- (1 0 0)-oriented intermetallic Fe2Pt2Ni3 surface (#12), 8.1 Å film: BEEF-vdW DOS within ~0.2 eV of EF 1.014 states/eV per atom, degree of spin polarisation around EF -62.47 %, largest on-site spin moment 3.028 μB
- titanium selenide (TiSe2) (#194), two-dimensional (2D) nanosheet, 3 layers: rev-vdW-DF2 DOS within ~0.2 eV of EF 0.396 states/eV per atom
- PtGaGe (F-43m), (110) surface, 8.4 Å film: optB86b-vdW (remark: doubtful) DOS within ~0.2 eV of EF 0.495 states/eV per atom
- Hf5PtZn4 (P4/mmm), (101) surface, 6.5 Å film: r2SCAN DOS within ~0.2 eV of EF 0.776 states/eV per atom
- (1 0 0)-oriented intermetallic WRh3 surface (#139), 5.7 Å film: r2SCAN DOS within ~0.2 eV of EF 1.133 states/eV per atom
- SrIn5 (P6/mmm), (10-10) surface, 4.5 Å film: r2SCAN (remark: doubtful) DOS within ~0.2 eV of EF 0.565 states/eV per atom
- (1 0 0)-oriented intermetallic Ti3Ag surface (#129), 4.3 Å film: HSE06 (remark: doubtful: the cell's symmetry or starting geometry may have kept it from a lower structure) DOS within ~0.2 eV of EF 0.673 states/eV per atom
- ZrCu2Ga (Fm-3m), (110) surface, 4.3 Å film: PBEsol DOS within ~0.2 eV of EF 0.788 states/eV per atom
- gadolinium nickel arsenide (GdNi4As2) (#136), (1 0 0) surface plane, 14.4 Å film: PBEsol DOS within ~0.2 eV of EF 0.930 states/eV per atom, degree of spin polarisation around EF -1.91 %, largest on-site spin moment 6.955 μB
- (1 1 0)-oriented intermetallic Sr4ZnIn3 surface (#123), 5.6 Å film: PBEsol (remark: doubtful) DOS within ~0.2 eV of EF 0.825 states/eV per atom
- hafnium telluride (Hf5Te4) (#87): N12 DOS within ~0.2 eV of EF 0.589 states/eV per atom
- intermetallic La2Cu2Ga (#127): r2SCAN DOS within ~0.2 eV of EF 0.633 states/eV per atom
- (1 0 0)-oriented intermetallic LaRhPdGa2 surface (#129), 6.5 Å film: PBEsol DOS within ~0.2 eV of EF 0.744 states/eV per atom
- strontium rhodium arsenide (SrRhAs) (#198), (0 0 1) surface plane, 13.0 Å film: LDA DOS within ~0.2 eV of EF 0.525 states/eV per atom
- (1 0 0)-oriented intermetallic ZrPd2Cu surface (#139), 7.9 Å film: r²SCAN+rVV10 DOS within ~0.2 eV of EF 0.871 states/eV per atom
- (11-20)-oriented intermetallic Ta3Cu2Al3 surface (#156), 4.4 Å film: r2SCAN DOS within ~0.2 eV of EF 0.690 states/eV per atom